According to r2SCAN meta-GGA, the (021) surface of Ag2SnTe2S [Cc] has a surface energy of 0.29 J m-2.

According to r2SCAN meta-GGA, the (111) surface of BaS3 [P-421m] has a surface energy of 0.40 J m-2.

At the r2SCAN+rVV10 level, the (114) surface of Hg2SnSiP4 [I-4] shows a surface energy of 0.79 J m-2.

According to r2SCAN meta-GGA, a (1 0 0)-oriented gamma-brass Au<sub>5</sub>Cd<sub>8</sub> surface has a surface energy of 0.66 J m-2.

At the r2SCAN meta-GGA level, a (0 0 1)-oriented Y<sub>2</sub>Sc<sub>3</sub>Pd<sub>4</sub>Si<sub>6</sub> surface [Immm] shows a surface energy of 1.58 J m-2.

At the r2SCAN meta-GGA level, a (1 0 0)-oriented Sr<sub>2</sub>La<sub>8</sub>Si<sub>5</sub>CO<sub>26</sub> surface [P1] (remark: may be polar) shows a surface energy of 1.70 J m-2.

According to r2SCAN meta-GGA, a (1 0 0)-oriented Ca<sub>12</sub>Be<sub>17</sub>O<sub>29</sub> surface [F-43m] (remark: may be polar) has a surface energy of 1.90 J m-2.

At the r2SCAN meta-GGA level, the (100) surface of Sc3SnO [P4/mbm] shows a surface energy of 1.29 J m-2.

According to r2SCAN meta-GGA, a (1 0 3)-oriented LaRh<sub>5</sub>Si<sub>2</sub> surface [Immm] has a surface energy of 1.66 J m-2.

According to r2SCAN meta-GGA, a (1 0 0)-oriented perovskite HoGaO<sub>3</sub> surface has a surface energy of 1.50 J m-2.

At the r2SCAN meta-GGA level, a (2 2 1)-oriented L12 Ni<sub>3</sub>Pt surface [Pm-3m] shows a surface energy of 2.11 J m-2.

At the r2SCAN meta-GGA level, the (230) surface of CdZn3O4 [Pmn21] shows a surface energy of 1.08 J m-2.

At the r2SCAN meta-GGA level, a (0 0 1)-oriented barium bromate surface [C2/c] shows a surface energy of 0.28 J m-2.

At the DFT (PBEsol) level, a (0001)-oriented MgZn2-type ZrTc<sub>2</sub> surface shows a surface energy of 2.77 J m-2.

At the r2SCAN meta-GGA level, a (2 0 1)-oriented Hf<sub>2</sub>O surface [Pnnm] shows a surface energy of 2.15 J m-2.

At the r2SCAN meta-GGA level, a (1 0 0)-oriented Al<sub>2</sub>Sn(BO<sub>3</sub>)<sub>2</sub>F<sub>2</sub> surface [I4<sub>1</sub>/amd] shows a surface energy of 0.96 J m-2.

At the r2SCAN+rVV10 level, a (0 1 1)-oriented Ga<sub>3</sub>W(NO<sub>2</sub>)<sub>4</sub>(NO<sub>3</sub>)<sub>16</sub> surface [P1] shows a surface energy of 0.16 J m-2.

At the r2SCAN meta-GGA level, the (010) surface plane of zirconium silver nitride (Zr₃AgN) [Cmcm] shows a surface energy of 1.65 J m-2.

At the r2SCAN+rVV10 level, a (0 1 0)-oriented copper germanium telluride surface [Imm2] shows a surface energy of 0.47 J m-2.

According to r2SCAN+rVV10, a (30-31)-oriented NdDy<sub>3</sub> surface [P6<sub>3</sub>/mmc] has a surface energy of 1.15 J m-2.

According to r2SCAN+rVV10, the (112) surface of Cu2GeSeS2 [Imm2] has a surface energy of 0.63 J m-2.

According to r2SCAN meta-GGA, a (3 0 1)-oriented Na<sub>2</sub>CdGeS<sub>4</sub> surface [I-4] has a surface energy of 0.43 J m-2.

According to r2SCAN meta-GGA, a (3 2 1)-oriented Rh<sub>3</sub>Si<sub>7</sub> surface [Im-3m] has a surface energy of 1.31 J m-2.

According to r2SCAN+rVV10, the (10-10) facet of nickeline (nickel monoarsenide) (spin polarization neglected) has a surface energy of 1.17 J m-2.

According to r2SCAN meta-GGA, a (10-11)-oriented La<sub>3</sub>BeAlS<sub>7</sub> surface [P6<sub>3</sub>] has a surface energy of 0.72 J m-2.

At the r2SCAN meta-GGA level, a (0 0 1)-oriented Sr<sub>3</sub>Ni<sub>3</sub>Si<sub>7</sub> surface [Amm2] (spin polarization neglected) shows a surface energy of 1.18 J m-2.

According to r2SCAN+rVV10, a (1 1 1)-oriented BaHgGeTe<sub>4</sub> surface [Ama2] has a surface energy of 0.43 J m-2.

According to r2SCAN meta-GGA, a (1 0 -1)-oriented Sc<sub>6</sub>S<sub>5</sub> surface [C2/m] has a surface energy of 0.70 J m-2.

According to r2SCAN+rVV10, a (2 1 1)-oriented full-Heusler Co<sub>2</sub>FeGe surface has a surface energy of 2.59 J m-2.

According to r2SCAN meta-GGA, the (132) surface of ScPt2Si [Cmcm] has a surface energy of 1.76 J m-2.

At the r2SCAN meta-GGA level, a (2 -1 0)-oriented Sr<sub>24</sub>Hf<sub>5</sub>WO<sub>36</sub> surface [P-3] shows a surface energy of 0.85 J m-2.

At the r2SCAN meta-GGA level, a (3 1 2)-oriented AlV<sub>2</sub>O<sub>4</sub> surface [Fd-3m] shows a surface energy of 2.14 J m-2.